DFT results

PBEsol predicts that a (10-10)-cut slab of YZn<sub>2</sub>Ga (thickness ≈ 7 Å, indices referred to the ordered cell, Gd substituted for the outermost Y) has a net moment of 0.90 μB per atom.

rVV10 gives Hf<sub>2</sub>Zr<sub>3</sub>Se<sub>10</sub> (C2/m) a shear modulus (Hill average) of 22.68 GPa, a Young's modulus (Hill average) of 56.20 GPa and a Poisson's ratio (Hill average) of 0.239.

r2SCAN predicts that a (11-20)-oriented Hf<sub>2</sub>ZrC<sub>2</sub>N surface (P-3m1) (slab thickness = 8.1 Å) has a surface energy of 3.47 J/m².

HSE06 predicts that a (110)-oriented CoAu<sub>5</sub> surface (P4/mmm) (slab thickness = 8.1 Å) (remark: doubtful: it includes the strain energy of another functional's geometry) has a surface energy of 1.08 J/m².

HSE06 gives substitutional lead on the selenium site (site 1 of 2) in epsilon-InSe (1 in every 16 substituted) a calculated gap between filled and empty levels of 0.000 eV.

B3PW91 predicts that Al<sub>2</sub>PAs (I-42d) has a volume of 21.7 Å³ per atom.

N12 predicts that substitutional calcium on the titanium site in ramsdellite TiO<sub>2</sub> (Pnma) (12.5% Ca doping) has a net spin moment of the cell of 1.999 μB and a largest spin moment on one atom of 0.648 μB.

rVV10 gives substitutional sulfur on the antimony site in SbAsTe<sub>3</sub> (C2/m) (1 in every 6 substituted) a substitution energy of 1.12 eV.

r2SCAN predicts that Ni<sub>5</sub>AuIn<sub>2</sub> (I4/mmm) has a density of states within about 0.4 eV of the Fermi level of 0.757 states/eV per atom, a spin polarisation near the Fermi level of -38.30 % and a largest spin moment on one atom of 0.387 μB.

HSE12 gives a (11-20)-oriented Zr<sub>2</sub>NiAsP surface (P6<sub>3</sub>/mmc) (slab thickness = 5.7 Å) (remark: doubtful: it includes the strain energy of another functional's geometry) a surface energy of 1.93 J/m².

r2SCAN+SOC gives a (100)-oriented ScPt<sub>2</sub>Si<sub>2</sub> surface (P4/nmm) (slab thickness = 9.7 Å) a work function of 4.54 eV.

HSE06 predicts that a (001)-oriented YCu<sub>4</sub>P<sub>2</sub> surface (P4<sub>2</sub>/mnm) (slab thickness = 7.5 Å) has a work function of 3.64 eV.